Relaxed structures from a DFT study of the C vacancy at the C core of the basal 90° Shockley partial in SiC (P63mc)

They can include metastable forms and reference structures, such as a clean host or a free molecule. Learned potentials proposed many of the starting structures, and made any amorphous part.

The defect in the dipole's cell (C447Si448, charge +2), relaxed in r2SCAN:
895
Lattice="19.5304 -20.1947 -1.4829 17.7455 20.1947 1.5496 0 0 12.3107" pbc="T T T"
C 7.03 -2.952 -0.082
Si 5.332 -2.248 -0.082
C 19.092 -17.971 -0.024
Si 20.895 -17.344 -0.02
C 20.977 -15.451 0
C 15.685 -15.423 -0.01
Si 17.462 -14.798 -0.003
Si 22.772 -14.826 0.009
C 17.497 -12.908 0.016
C 22.812 -12.922 0.029
Si 15.737 -12.272 0.015
Si 21.041 -12.287 0.026
C 10.429 -10.406 0.019
C 15.736 -10.396 0.03
C 21.052 -10.392 0.041
Si 13.965 -9.774 0.029
Si 19.274 -9.761 0.039
C 8.652 -7.933 0.002
C 13.945 -7.898 0.043
Si 10.42 -7.329 0.023
C 10.412 -5.471 0.037
C 31.81 -5.32 0.029
Si 6.948 -4.824 -0.034
Si 28.18 -4.598 0.036
C 33.726 -2.812 -0.001
C 28.169 -2.616 0.001
Si 31.959 -2.162 -0.017
Si 26.386 -12.32 0.051
C 26.398 -10.401 0.054
Si 24.619 -9.754 0.051
C 19.254 -7.865 0.055
C 24.617 -7.835 0.063
C 29.973 -7.834 0.052
Si 15.701 -7.259 0.053
Si 21.025 -7.234 0.062
Si 26.4 -7.19 0.065
C 15.651 -5.377 0.074
C 20.975 -5.34 0.081
C 26.385 -5.263 0.078
Si 12.146 -4.808 0.073
Si 17.397 -4.729 0.08
Si 22.741 -4.699 0.089
C 12.09 -2.93 0.118
C 17.281 -2.836 0.1
C 22.632 -2.8 0.117
Si 15.477 -2.223 0.103
Si 20.8 -2.191 0.109
Si 26.24 -2.099 0.127
C 15.218 -0.342 0.118
C 20.592 -0.304 0.126
Si 13.337 0.251 0.138
Si 18.771 0.323 0.114
Si 10.336 -2.369 0.153
Si 24.049 0.384 0.181
C 25.883 -0.222 0.297
C 9.806 -0.559 0.513
C 8.264 -0.553 1.163
C 29.578 -0.201 1.307
C 2.901 -0.316 1.441
Si 4.718 0.299 1.413
Si 31.409 0.4 1.438
Si 18.242 -17.33 1.517
C 23.648 -15.468 1.547
C 18.323 -15.441 1.534
Si 14.833 -14.769 1.532
Si 20.108 -14.811 1.541
Si 7.769 -7.335 1.537
C 7.783 -5.48 1.521
C 4.435 -2.872 1.464
C 30.99 -2.761 1.534
Si 7.88 -2.384 1.464
Si 2.708 -2.213 1.466
Si 34.663 -2.191 1.533
Si 29.199 -2.078 1.504
C 34.86 -0.293 1.499
Si 36.676 0.335 1.514
C 4.914 2.189 1.46
C 31.578 2.279 1.505
Si 6.751 2.782 1.476
Si 33.361 2.89 1.519
Si 28.167 3.034 1.528
C 6.807 4.684 1.513
C 28.178 4.873 1.542
Si 29.948 5.462 1.541
C 12.205 9.769 1.55
Si 10.429 10.426 1.544
Si 15.775 10.401 1.549
C 15.8 12.306 1.531
C 21.106 12.292 1.536
Si 17.586 12.93 1.529
Si 22.879 12.903 1.537
Si 12.242 12.964 1.529
C 17.644 14.825 1.51
C 22.92 14.78 1.515
Si 14.098 15.478 1.507
Si 19.437 15.454 1.507
C 19.551 17.353 1.48
Si 17.807 17.994 1.479
C 14.854 -12.891 1.55
C 20.149 -12.913 1.56
C 25.484 -12.945 1.585
Si 13.091 -12.262 1.55
Si 18.383 -12.281 1.558
Si 23.71 -12.296 1.574
C 13.087 -10.4 1.563
C 18.389 -10.395 1.574
C 23.725 -10.391 1.586
Si 11.313 -9.792 1.558
Si 16.616 -9.764 1.573
Si 21.943 -9.757 1.584
Si 27.291 -9.757 1.596
C 11.302 -7.93 1.563
C 16.593 -7.876 1.589
C 21.931 -7.852 1.598
C 27.297 -7.825 1.601
Si 13.058 -7.293 1.582
Si 18.356 -7.244 1.596
Si 23.708 -7.216 1.605
Si 29.08 -7.186 1.59
C 13.025 -5.423 1.605
C 18.302 -5.356 1.614
C 23.67 -5.313 1.622
C 29.093 -5.245 1.576
Si 9.546 -4.903 1.59
Si 14.758 -4.753 1.616
Si 20.058 -4.716 1.622
Si 25.448 -4.658 1.627
Si 30.923 -4.672 1.565
C 9.556 -3.076 1.648
C 14.658 -2.862 1.645
C 19.943 -2.821 1.643
Si 18.129 -2.204 1.639
C 17.918 -0.318 1.648
Si 16.086 0.303 1.649
C 10.495 2.09 1.649
C 15.93 2.195 1.63
C 21.255 2.231 1.636
C 26.436 2.391 1.635
Si 12.291 2.761 1.634
Si 17.693 2.834 1.626
Si 22.985 2.888 1.638
C 12.231 4.663 1.598
C 17.611 4.722 1.603
C 22.923 4.766 1.606
Si 8.618 5.28 1.567
Si 14.014 5.322 1.596
Si 19.374 5.367 1.601
Si 24.662 5.443 1.593
C 8.633 7.213 1.557
C 13.989 7.231 1.576
C 19.339 7.258 1.58
C 24.645 7.309 1.575
C 29.953 7.326 1.558
Si 12.201 7.852 1.567
Si 17.555 7.877 1.574
Si 22.869 7.906 1.576
Si 28.18 7.935 1.561
C 17.55 9.769 1.555
C 22.86 9.777 1.56
Si 21.091 10.405 1.555
Si 26.399 10.398 1.562
C 25.363 -2.749 1.662
Si 12.872 -2.263 1.664
Si 23.496 -2.166 1.66
C 12.554 -0.385 1.74
C 23.245 -0.281 1.708
Si 21.424 0.343 1.667
Si 10.691 0.198 1.895
Si 26.604 0.555 1.865
Si 7.478 0.21 2.79
Si 28.851 0.563 2.823
C 5.605 -0.355 2.91
Si 6.936 -4.846 3.05
C 7.006 -2.977 3.01
Si 5.329 -2.249 2.994
C 32.21 -0.268 2.989
Si 2.058 0.323 2.985
Si 34.029 0.353 3.034
C 7.672 2.109 2.994
C 2.226 2.214 3.001
C 29.006 2.397 3.046
Si 4.042 2.831 3.002
C 14.974 14.839 3.049
Si 22.074 15.428 3.049
Si 16.779 15.462 3.046
C 16.888 17.364 3.024
C 19.091 -17.97 3.055
Si 20.894 -17.343 3.059
C 20.976 -15.451 3.078
C 15.684 -15.423 3.068
Si 17.462 -14.798 3.075
Si 22.771 -14.825 3.087
C 17.497 -12.908 3.094
C 22.811 -12.921 3.107
Si 15.737 -12.272 3.092
Si 21.04 -12.286 3.103
Si 26.387 -12.32 3.129
C 10.43 -10.406 3.096
C 15.737 -10.396 3.108
C 21.052 -10.392 3.118
C 26.399 -10.401 3.132
Si 13.965 -9.775 3.106
Si 19.274 -9.761 3.117
Si 24.619 -9.754 3.129
C 8.65 -7.942 3.081
C 13.945 -7.9 3.119
C 19.255 -7.865 3.132
C 24.617 -7.835 3.141
C 29.973 -7.833 3.13
Si 10.423 -7.349 3.106
Si 15.701 -7.259 3.129
Si 21.025 -7.234 3.139
Si 26.4 -7.19 3.143
C 10.417 -5.504 3.124
C 15.653 -5.378 3.149
C 31.811 -5.32 3.107
Si 12.145 -4.819 3.148
Si 28.18 -4.597 3.113
C 33.727 -2.813 3.077
C 28.169 -2.615 3.079
Si 31.96 -2.162 3.061
C 34.195 2.239 3.056
Si 9.536 2.691 3.147
Si 30.77 2.957 3.05
C 9.522 4.623 3.123
C 14.933 4.704 3.141
C 20.276 4.739 3.144
C 25.548 4.837 3.133
C 30.809 4.821 3.075
Si 5.923 5.336 3.05
Si 11.317 5.288 3.13
Si 16.706 5.35 3.138
Si 22.027 5.39 3.14
Si 27.301 5.479 3.091
C 11.309 7.212 3.109
C 16.671 7.249 3.117
C 21.997 7.273 3.118
C 27.296 7.334 3.098
Si 9.529 7.855 3.097
Si 14.882 7.866 3.111
Si 20.218 7.888 3.115
Si 25.52 7.926 3.11
C 9.536 9.78 3.084
C 14.882 9.767 3.092
C 20.209 9.771 3.097
C 25.513 9.784 3.102
Si 13.104 10.407 3.086
Si 18.438 10.404 3.091
Si 23.739 10.398 3.098
C 13.126 12.323 3.07
C 18.459 12.3 3.071
C 23.743 12.269 3.081
Si 14.92 12.938 3.067
Si 20.237 12.922 3.071
C 20.291 14.811 3.05
C 20.975 -5.34 3.157
C 26.385 -5.263 3.156
Si 17.399 -4.73 3.156
Si 22.742 -4.699 3.166
C 12.088 -2.937 3.192
C 17.288 -2.837 3.177
C 22.633 -2.8 3.193
Si 10.324 -2.402 3.216
Si 15.49 -2.222 3.181
Si 20.801 -2.191 3.184
Si 26.24 -2.098 3.205
C 15.259 -0.338 3.205
C 20.592 -0.304 3.2
Si 13.426 0.274 3.242
Si 18.772 0.324 3.184
C 13.242 2.165 3.182
C 18.607 2.214 3.168
C 23.872 2.266 3.184
Si 15.015 2.813 3.168
Si 20.354 2.855 3.169
Si 25.568 2.983 3.172
Si 24.048 0.383 3.259
C 25.88 -0.222 3.375
C 9.897 -0.572 3.534
C 8.312 -0.553 4.214
C 29.58 -0.201 4.384
C 4.437 -2.87 4.544
Si 7.895 -2.385 4.528
Si 2.712 -2.212 4.545
C 2.925 -0.316 4.513
Si 4.759 0.296 4.476
Si 31.409 0.4 4.516
C 4.929 2.186 4.531
Si 6.771 2.767 4.539
C 17.988 19.891 4.539
Si 18.241 -17.329 4.595
C 23.65 -15.471 4.622
C 18.322 -15.441 4.612
Si 14.833 -14.77 4.609
Si 20.107 -14.81 4.619
C 14.855 -12.892 4.628
C 20.148 -12.913 4.638
Si 13.092 -12.264 4.628
Si 18.383 -12.281 4.636
C 13.089 -10.403 4.641
Si 11.315 -9.798 4.639
Si 16.616 -9.765 4.65
C 11.305 -7.94 4.646
Si 7.768 -7.341 4.616
C 7.782 -5.488 4.602
Si 30.923 -4.672 4.643
C 30.99 -2.761 4.612
Si 34.664 -2.191 4.611
Si 29.2 -2.077 4.582
C 34.86 -0.293 4.579
Si 36.675 0.335 4.594
C 31.578 2.279 4.582
Si 33.361 2.89 4.596
Si 28.167 3.034 4.606
C 6.814 4.675 4.586
C 28.178 4.873 4.619
Si 8.624 5.276 4.646
Si 29.948 5.462 4.618
C 8.634 7.211 4.637
C 29.953 7.325 4.636
Si 12.202 7.854 4.646
Si 28.181 7.934 4.638
C 12.206 9.77 4.628
C 17.551 9.77 4.634
C 22.858 9.773 4.639
Si 10.43 10.427 4.622
Si 15.776 10.402 4.628
Si 21.089 10.402 4.633
Si 26.398 10.392 4.641
C 15.8 12.307 4.609
C 21.101 12.287 4.614
Si 17.586 12.93 4.608
Si 22.873 12.894 4.616
Si 12.242 12.964 4.607
C 17.644 14.825 4.589
C 22.91 14.769 4.596
Si 14.099 15.478 4.585
Si 19.437 15.453 4.586
C 19.55 17.351 4.561
Si 17.806 17.994 4.559
C 25.484 -12.947 4.66
Si 23.71 -12.297 4.651
C 18.389 -10.395 4.652
C 23.725 -10.391 4.663
Si 21.943 -9.757 4.661
Si 27.292 -9.757 4.674
C 16.594 -7.878 4.665
C 21.931 -7.852 4.676
C 27.297 -7.825 4.679
Si 13.06 -7.298 4.659
Si 18.357 -7.245 4.673
Si 23.708 -7.216 4.682
Si 29.08 -7.186 4.667
C 13.03 -5.428 4.68
C 18.305 -5.357 4.691
C 23.67 -5.313 4.7
C 29.093 -5.245 4.654
Si 9.547 -4.919 4.665
Si 14.763 -4.756 4.691
Si 20.061 -4.717 4.699
Si 25.448 -4.658 4.705
C 9.56 -3.094 4.717
C 14.668 -2.865 4.718
C 19.949 -2.822 4.72
C 25.362 -2.749 4.74
Si 12.883 -2.265 4.732
Si 18.14 -2.205 4.714
Si 23.495 -2.166 4.737
C 17.939 -0.319 4.725
Si 16.123 0.306 4.729
Si 21.422 0.343 4.745
C 10.512 2.079 4.727
C 15.942 2.198 4.71
C 21.253 2.231 4.714
C 26.436 2.391 4.713
Si 12.306 2.762 4.715
Si 17.701 2.837 4.705
Si 22.983 2.888 4.716
C 12.236 4.664 4.676
C 17.615 4.725 4.682
C 22.923 4.766 4.683
Si 14.018 5.324 4.675
Si 19.377 5.368 4.679
Si 24.661 5.442 4.67
C 13.991 7.233 4.653
C 19.34 7.259 4.658
C 24.645 7.308 4.653
Si 17.557 7.878 4.653
Si 22.868 7.903 4.654
C 12.596 -0.383 4.81
C 23.242 -0.281 4.785
Si 26.604 0.555 4.943
Si 10.724 0.183 4.959
Si 7.511 0.211 5.876
Si 28.849 0.562 5.899
C 5.633 -0.354 5.987
C 19.093 -17.97 6.131
Si 20.896 -17.343 6.134
C 15.684 -15.423 6.146
Si 6.944 -4.836 6.128
C 7.024 -2.96 6.087
Si 5.341 -2.245 6.07
Si 31.959 -2.162 6.139
C 32.209 -0.267 6.066
Si 2.074 0.323 6.059
Si 34.028 0.354 6.112
C 7.681 2.104 6.068
C 2.231 2.214 6.076
C 34.195 2.24 6.134
C 29.006 2.396 6.124
Si 4.049 2.828 6.074
Si 30.769 2.957 6.128
Si 5.925 5.332 6.123
C 13.126 12.323 6.149
Si 14.921 12.938 6.146
Si 20.236 12.922 6.149
C 14.974 14.839 6.127
C 20.291 14.811 6.13
Si 22.073 15.428 6.127
Si 16.779 15.462 6.125
C 16.889 17.363 6.103
C 20.977 -15.451 6.155
Si 17.462 -14.798 6.153
Si 22.772 -14.826 6.163
C 17.497 -12.908 6.171
C 22.811 -12.922 6.184
Si 15.737 -12.272 6.17
Si 21.04 -12.287 6.181
Si 26.387 -12.32 6.205
C 10.43 -10.407 6.176
C 15.738 -10.397 6.185
C 21.052 -10.392 6.196
C 26.398 -10.401 6.209
Si 13.966 -9.777 6.183
Si 19.274 -9.761 6.194
Si 24.619 -9.754 6.206
C 8.651 -7.94 6.162
C 13.947 -7.902 6.196
C 19.254 -7.865 6.21
C 24.617 -7.834 6.219
C 29.973 -7.833 6.207
Si 10.425 -7.35 6.186
Si 15.704 -7.262 6.205
Si 21.025 -7.234 6.217
Si 26.399 -7.19 6.221
C 10.421 -5.503 6.204
C 15.659 -5.382 6.223
C 20.975 -5.34 6.236
C 26.385 -5.263 6.233
C 31.81 -5.321 6.185
Si 12.153 -4.825 6.22
Si 17.404 -4.732 6.232
Si 22.742 -4.699 6.244
Si 28.179 -4.597 6.191
C 33.726 -2.813 6.155
C 28.169 -2.615 6.156
C 18.608 2.213 6.25
Si 9.547 2.66 6.228
Si 15.022 2.813 6.248
Si 20.355 2.855 6.249
Si 25.568 2.983 6.249
C 9.528 4.606 6.204
C 14.936 4.703 6.219
C 20.277 4.739 6.223
C 25.548 4.837 6.211
C 30.809 4.821 6.153
Si 11.318 5.28 6.209
Si 16.707 5.35 6.217
Si 22.027 5.39 6.219
Si 27.301 5.479 6.168
C 11.308 7.208 6.187
C 16.671 7.249 6.195
C 21.997 7.273 6.197
C 27.296 7.334 6.176
Si 9.53 7.856 6.173
Si 14.882 7.864 6.19
Si 20.218 7.888 6.195
Si 25.52 7.925 6.188
C 9.537 9.781 6.162
C 14.882 9.766 6.171
C 20.209 9.771 6.176
C 25.513 9.782 6.182
Si 13.104 10.407 6.165
Si 18.438 10.404 6.17
Si 23.738 10.395 6.176
C 18.459 12.3 6.15
C 23.741 12.266 6.159
C 12.103 -2.944 6.258
C 17.301 -2.84 6.251
C 22.633 -2.8 6.272
Si 10.336 -2.421 6.264
Si 15.509 -2.226 6.252
Si 20.801 -2.191 6.264
Si 26.239 -2.098 6.282
C 15.294 -0.341 6.272
C 20.593 -0.305 6.281
Si 13.478 0.271 6.302
Si 18.775 0.323 6.269
Si 24.047 0.383 6.337
C 13.253 2.159 6.261
C 23.871 2.265 6.261
C 25.878 -0.223 6.452
C 9.933 -0.591 6.573
C 8.365 -0.536 7.316
C 29.579 -0.201 7.461
C 4.448 -2.863 7.623
Si 7.915 -2.362 7.608
Si 2.72 -2.21 7.622
C 2.938 -0.315 7.591
Si 4.779 0.297 7.556
Si 31.408 0.4 7.593
C 4.932 2.187 7.605
Si 6.77 2.77 7.612
C 19.553 17.353 7.64
Si 17.809 17.994 7.637
C 17.997 19.891 7.615
Si 18.242 -17.329 7.671
C 23.65 -15.471 7.698
C 18.323 -15.441 7.689
Si 14.833 -14.769 7.687
Si 20.108 -14.811 7.696
C 14.855 -12.892 7.706
C 20.149 -12.913 7.715
C 25.485 -12.947 7.737
Si 13.092 -12.264 7.706
Si 18.383 -12.281 7.714
Si 23.71 -12.297 7.728
C 13.089 -10.401 7.72
C 18.389 -10.395 7.73
C 23.725 -10.391 7.741
Si 11.315 -9.796 7.718
Si 16.616 -9.765 7.728
Si 21.943 -9.757 7.739
C 11.307 -7.937 7.727
C 16.593 -7.877 7.744
Si 7.772 -7.329 7.695
Si 13.063 -7.299 7.737
Si 29.08 -7.186 7.745
C 7.79 -5.469 7.683
C 29.092 -5.245 7.732
Si 9.558 -4.906 7.745
Si 30.922 -4.672 7.72
C 30.989 -2.761 7.689
Si 34.663 -2.191 7.688
Si 29.199 -2.077 7.659
C 34.86 -0.293 7.655
Si 36.677 0.336 7.668
C 31.578 2.279 7.66
Si 33.36 2.89 7.674
Si 28.167 3.034 7.683
C 6.813 4.677 7.658
C 28.178 4.873 7.697
Si 8.622 5.281 7.716
Si 24.661 5.442 7.749
Si 29.948 5.462 7.696
C 8.633 7.213 7.71
C 13.988 7.226 7.73
C 19.339 7.259 7.737
C 24.645 7.308 7.731
C 29.953 7.325 7.714
Si 12.201 7.851 7.723
Si 17.555 7.877 7.732
Si 22.868 7.904 7.733
Si 28.181 7.934 7.717
C 12.206 9.769 7.706
C 17.551 9.769 7.713
C 22.859 9.774 7.718
Si 10.43 10.426 7.7
Si 15.775 10.401 7.707
Si 21.09 10.403 7.712
Si 26.398 10.393 7.72
C 15.8 12.306 7.688
C 21.104 12.29 7.692
Si 17.586 12.93 7.686
Si 22.876 12.899 7.693
Si 12.242 12.964 7.685
C 17.645 14.825 7.667
C 22.916 14.776 7.674
Si 14.098 15.478 7.662
Si 19.438 15.454 7.665
Si 27.291 -9.758 7.751
C 21.93 -7.852 7.754
C 27.297 -7.826 7.756
Si 18.356 -7.245 7.751
Si 23.708 -7.216 7.76
C 13.037 -5.43 7.754
C 18.304 -5.358 7.77
C 23.67 -5.313 7.778
Si 14.773 -4.764 7.766
Si 20.06 -4.717 7.778
Si 25.448 -4.658 7.782
C 9.578 -3.076 7.784
C 14.696 -2.877 7.786
C 19.947 -2.822 7.8
C 25.362 -2.749 7.818
Si 12.93 -2.287 7.789
Si 18.136 -2.206 7.797
Si 23.495 -2.167 7.816
C 12.688 -0.411 7.842
C 17.933 -0.321 7.811
Si 16.112 0.301 7.82
Si 21.422 0.343 7.825
C 10.516 2.008 7.83
C 15.938 2.193 7.794
C 21.254 2.231 7.793
C 26.436 2.391 7.79
Si 12.303 2.733 7.798
Si 17.698 2.834 7.786
Si 22.984 2.888 7.794
C 12.23 4.646 7.754
C 17.613 4.722 7.761
C 22.923 4.766 7.762
Si 14.014 5.315 7.752
Si 19.375 5.367 7.758
C 23.243 -0.281 7.864
Si 10.858 0.03 8.002
Si 26.603 0.555 8.018
Si 7.558 0.236 9.009
Si 28.849 0.562 8.976
C 5.653 -0.347 9.075
C 32.209 -0.267 9.144
Si 2.068 0.324 9.13
C 7.672 2.129 9.143
Si 4.049 2.828 9.149
C 19.093 -17.97 9.208
Si 20.896 -17.344 9.211
C 20.978 -15.451 9.232
C 15.685 -15.423 9.223
Si 17.462 -14.798 9.231
Si 22.772 -14.826 9.24
C 17.497 -12.908 9.249
Si 15.737 -12.272 9.248
C 8.654 -7.933 9.237
Si 6.957 -4.805 9.211
C 7.049 -2.917 9.176
C 33.726 -2.812 9.232
C 28.169 -2.615 9.234
Si 5.351 -2.234 9.151
Si 31.959 -2.162 9.216
Si 34.029 0.354 9.188
C 2.231 2.214 9.151
C 34.195 2.24 9.211
C 29.006 2.396 9.201
Si 30.769 2.957 9.205
C 30.809 4.821 9.23
Si 5.925 5.332 9.198
Si 27.301 5.479 9.246
Si 9.529 7.853 9.25
C 9.536 9.78 9.239
C 14.88 9.763 9.249
Si 13.104 10.406 9.242
Si 18.439 10.404 9.248
C 13.126 12.323 9.226
C 18.461 12.301 9.228
C 23.746 12.274 9.237
Si 14.92 12.938 9.223
Si 20.239 12.925 9.227
C 14.974 14.839 9.205
C 20.296 14.814 9.208
Si 22.08 15.435 9.206
Si 16.779 15.463 9.202
C 16.888 17.364 9.179
C 22.812 -12.922 9.262
Si 21.041 -12.287 9.258
Si 26.387 -12.321 9.283
C 10.43 -10.405 9.254
C 15.737 -10.396 9.264
C 21.052 -10.392 9.274
C 26.399 -10.402 9.287
Si 13.965 -9.775 9.263
Si 19.274 -9.761 9.273
Si 24.619 -9.754 9.284
C 13.946 -7.899 9.277
C 19.254 -7.865 9.289
C 24.617 -7.835 9.296
C 29.973 -7.834 9.285
Si 10.426 -7.34 9.265
Si 15.703 -7.261 9.286
Si 21.025 -7.234 9.295
Si 26.399 -7.191 9.298
C 10.428 -5.489 9.279
C 15.656 -5.381 9.307
C 20.975 -5.34 9.314
C 26.385 -5.263 9.311
C 31.81 -5.321 9.262
Si 12.159 -4.822 9.292
Si 17.401 -4.732 9.313
Si 22.741 -4.699 9.323
Si 28.179 -4.598 9.269
C 12.137 -2.951 9.314
C 17.292 -2.84 9.335
Si 10.426 -2.312 9.252
Si 15.494 -2.229 9.342
Si 20.8 -2.191 9.343
C 13.236 2.138 9.345
C 18.608 2.213 9.329
C 23.872 2.265 9.339
Si 9.521 2.687 9.281
Si 15.009 2.8 9.33
Si 20.355 2.855 9.327
Si 25.568 2.983 9.326
C 9.52 4.619 9.265
C 14.927 4.693 9.298
C 20.276 4.739 9.301
C 25.548 4.837 9.289
Si 11.312 5.277 9.282
Si 16.701 5.345 9.295
Si 22.027 5.39 9.297
C 11.308 7.205 9.263
C 16.667 7.245 9.273
C 21.997 7.274 9.276
C 27.296 7.334 9.254
Si 14.878 7.859 9.268
Si 20.218 7.889 9.273
Si 25.52 7.926 9.267
C 20.21 9.772 9.255
C 25.514 9.784 9.261
Si 23.74 10.4 9.254
C 22.632 -2.8 9.351
Si 26.239 -2.099 9.36
C 15.262 -0.347 9.369
C 20.592 -0.305 9.361
Si 13.416 0.244 9.411
Si 18.772 0.322 9.35
Si 24.048 0.383 9.414
C 25.881 -0.222 9.53
C 29.577 -0.201 10.539
C 8.279 -0.41 10.575
Si 4.747 0.299 10.627
Si 18.242 -17.33 10.749
C 4.442 -2.863 10.694
Si 7.931 -2.284 10.705
Si 2.714 -2.21 10.696
Si 29.199 -2.078 10.737
C 2.918 -0.315 10.66
C 34.86 -0.293 10.732
Si 36.676 0.335 10.744
Si 31.409 0.401 10.671
C 4.924 2.188 10.684
C 31.578 2.279 10.738
Si 6.762 2.776 10.697
C 6.81 4.679 10.739
C 17.645 14.825 10.744
Si 14.098 15.478 10.74
Si 19.438 15.455 10.741
C 19.553 17.353 10.714
Si 17.808 17.995 10.712
C 17.994 19.892 10.688
C 23.649 -15.47 10.777
C 18.323 -15.441 10.767
Si 14.833 -14.769 10.765
Si 20.108 -14.811 10.774
C 14.855 -12.891 10.784
C 20.149 -12.914 10.793
C 25.484 -12.946 10.816
Si 13.092 -12.263 10.784
Si 18.383 -12.281 10.792
Si 23.71 -12.297 10.806
C 13.088 -10.4 10.797
C 18.389 -10.395 10.807
C 23.725 -10.391 10.819
Si 11.314 -9.794 10.795
Si 16.616 -9.764 10.806
Si 21.943 -9.757 10.817
Si 27.291 -9.758 10.829
C 11.305 -7.933 10.803
C 16.593 -7.877 10.823
C 21.931 -7.852 10.832
C 27.297 -7.826 10.834
Si 7.783 -7.314 10.769
Si 13.059 -7.292 10.817
Si 18.356 -7.245 10.83
Si 23.708 -7.217 10.838
Si 29.08 -7.186 10.823
C 7.811 -5.446 10.753
C 13.026 -5.421 10.839
C 18.303 -5.357 10.85
C 29.092 -5.245 10.809
Si 9.574 -4.838 10.799
Si 14.76 -4.756 10.848
Si 30.922 -4.672 10.798
C 9.627 -2.95 10.821
C 30.989 -2.761 10.767
Si 34.663 -2.191 10.765
C 10.408 2.031 10.849
Si 33.361 2.89 10.752
Si 28.167 3.034 10.761
C 12.21 4.629 10.829
C 17.611 4.721 10.838
C 22.923 4.766 10.839
C 28.178 4.873 10.775
Si 8.62 5.278 10.793
Si 14.001 5.304 10.83
Si 19.374 5.366 10.835
Si 24.662 5.443 10.826
Si 29.948 5.462 10.774
C 8.633 7.211 10.788
C 13.983 7.22 10.809
C 19.338 7.258 10.814
C 24.645 7.309 10.809
C 29.953 7.326 10.792
Si 12.199 7.85 10.8
Si 17.554 7.876 10.809
Si 22.869 7.906 10.811
Si 28.18 7.935 10.794
C 12.205 9.768 10.783
C 17.55 9.769 10.79
C 22.861 9.778 10.796
Si 10.429 10.426 10.777
Si 15.775 10.401 10.783
Si 21.092 10.407 10.789
Si 26.399 10.398 10.798
C 15.8 12.306 10.765
C 21.109 12.295 10.77
Si 17.586 12.93 10.763
Si 22.883 12.909 10.771
Si 12.242 12.964 10.762
C 22.928 14.789 10.752
C 23.67 -5.313 10.856
Si 20.059 -4.717 10.857
Si 25.448 -4.658 10.86
C 14.659 -2.87 10.874
C 19.944 -2.822 10.879
C 25.362 -2.749 10.896
Si 12.867 -2.27 10.885
Si 18.131 -2.205 10.877
Si 23.496 -2.167 10.894
C 12.48 -0.429 10.925
C 17.926 -0.319 10.89
C 23.244 -0.281 10.942
Si 16.098 0.299 10.899
Si 21.423 0.343 10.903
C 15.935 2.192 10.87
C 21.255 2.231 10.871
C 26.436 2.391 10.868
Si 12.256 2.703 10.862
Si 17.695 2.833 10.863
Si 22.985 2.888 10.871
Si 10.177 0.124 11.057
Si 26.603 0.555 11.096
Si 7.362 0.234 12.09
Si 28.851 0.563 12.056
C 5.547 -0.351 12.17
C 32.209 -0.267 12.221
Si 2.063 0.323 12.21
C 2.229 2.213 12.23
Si 4.045 2.829 12.231
Si 34.029 0.354 12.266
C 7.632 2.12 12.25
C 34.195 2.24 12.289
C 29.006 2.396 12.279
Si 30.77 2.957 12.283
C 30.809 4.821 12.308
Si 5.923 5.334 12.28
Si 27.301 5.48 12.324
C 11.306 7.205 12.34
C 16.667 7.244 12.35
C 27.296 7.335 12.332
Si 9.528 7.854 12.328
Si 14.879 7.861 12.343
Si 20.218 7.889 12.349
Si 25.52 7.927 12.343
C 9.536 9.78 12.317
C 14.88 9.764 12.324
C 20.21 9.772 12.33
C 25.514 9.786 12.337
Si 13.104 10.406 12.319
Si 18.438 10.404 12.325
Si 23.744 10.405 12.331
C 13.126 12.323 12.303
C 18.461 12.301 12.305
C 23.754 12.283 12.314
Si 14.92 12.938 12.3
Si 20.239 12.925 12.304
C 14.974 14.839 12.282
C 20.295 14.814 12.284
Si 22.078 15.436 12.281
Si 16.779 15.463 12.279
C 16.888 17.364 12.256
C 13.214 2.146 12.409
C 18.608 2.213 12.404
C 23.873 2.266 12.417
Si 9.5 2.678 12.381
Si 14.997 2.799 12.398
Si 20.355 2.855 12.404
Si 25.569 2.983 12.405
C 9.514 4.613 12.351
C 14.924 4.693 12.373
C 20.276 4.739 12.378
C 25.548 4.837 12.366
Si 11.31 5.276 12.36
Si 16.699 5.344 12.37
Si 22.027 5.39 12.374
C 21.997 7.274 12.352
C 17.991 19.891 13.766
